{"compound": "fluorite strontium fluoride", "space_group": "Fm-3m, #225", "system": "neutral fluorine vacancy (VF), 24-atom simulation cell", "method": "RPBE", "net spin moment of the cell [μB]": 1, "largest spin moment on one atom [μB]": 0.205}
{"compound": "IrNbTa2", "space_group": "Fm-3m, #225", "system": "palladium substitutional on iridium (PdIr), dopant: Pd, 25%", "method": "DFT-PBEsol", "density of states within about 0.4 eV of the Fermi level [states/eV per atom]": 0.646}
{"compound": "B19 TiPd", "space_group": "Pmma", "system": "(100) surface, 11.5 Å film", "method": "optB86b-vdW", "calculated band gap [eV]": 0.00}
{"compound": "AlN (aluminum nitride)", "system": "(10-10) facet, film thickness 13.5 Å", "method": "PET-MAD-S 1.6 (machine-learned potential)", "surface energy [J/m2]": 2.36}
{"compound": "ordered Sn0.5Ge0.5S0.75Te0.25", "space_group": "Pm, #6", "method": "rev-vdW-DF2", "density [g/cm³]": 5.005, "mean distance to the nearest neighbour [Å]": 2.584, "lattice constant a [Å]": 4.669, "lattice constant b [Å]": 3.946, "lattice constant c [Å]": 10.92, "β of the conventional cell [°]": 90.27}
{"compound": "(11-20) Al3As2P surface", "space_group": "P3m1, #156", "system": "film thickness 8.0 Å", "method": "DFT-PBE", "mean distance to the nearest neighbour [Å]": 2.403, "distance between the film's outermost nuclei [Å]": 6.591, "shortest distance between two atoms [Å]": 2.336}
{"compound": "Sc3InN4", "space_group": "R-3m", "system": "(11-20) surface, 8.0 Å film", "method": "DFT-PBE", "calculated smallest direct gap [eV]": 0.549}
{"compound": "C2N5Ti7", "space_group": "C2/m, #12", "method": "PET-OMat-S (machine-learned potential)", "remark": "without LO-TO splitting", "highest zone-center phonon frequency [cm-1]": 651}
{"compound": "H5As3O10", "space_group": "P-1", "experimental value": "(As2O5)3(H2O)5 (phase not stated): formation enthalpy = -1007.5 kcal/mol, or -1.2136 eV/atom (298 K)", "method": "r2SCAN+D3(BJ)", "formation energy [eV/atom]": -1.21}
{"compound": "MoSSe", "space_group": "P-3m1, #164", "system": "ultrathin sheet, number of layers: 1", "method": "DFT-PBEsol", "remark": "doubtful", "electron affinity [eV]": 4.39}
{"compound": "Ge2Ni2PdPtSi2", "space_group": "Pm, #6", "method": "PET-OMat-S (machine-learned potential)", "bulk modulus [GPa]": 142}
{"compound": "Fe3Si", "space_group": "Fm-3m", "system": "(110) surface, 7.8 Å film", "method": "BLYP", "density of states within about 0.2 eV of the Fermi level [states/eV per atom]": 0.879, "spin polarisation near the Fermi level [%]": -33.41, "largest spin moment on one atom [μB]": 2.599}
{"compound": "Tl2O", "space_group": "R-3m", "system": "sheet, 1 layer", "method": "r2SCAN+rVV10", "mean distance to the nearest neighbour [Å]": 2.523, "height between the outermost atoms [Å]": 3.048, "lattice constant a [Å]": 3.482}
{"compound": "NiGe (nickel germanide)", "space_group": "Pmmn, #59", "system": "(010) facet, film thickness 10.1 Å", "method": "PET-OMat-S (machine-learned potential)", "surface energy [J/m2]": 1.11}
{"compound": "Hf2NbO8Ru", "space_group": "Cmm2, #35", "system": "lanthanum substitutional on hafnium (LaHf) (site 2 of 2), substituted fraction x = 1/4", "method": "DFT-PBE", "remark": "doubtful: the average over energy may be far from the value at the Fermi level itself, and can even change the other way", "density of states within about 0.4 eV of the Fermi level [states/eV per atom]": 0.311, "spin polarisation near the Fermi level [%]": -84.68}
{"compound": "CrSi2 (chromium disilicide)", "space_group": "I4/mmm, #139", "experimental value": "CrSi2 (P6222): band gap = 0.3 eV (approximate)", "method": "DFT-PBEsol", "calculated band gap [eV]": 0.00}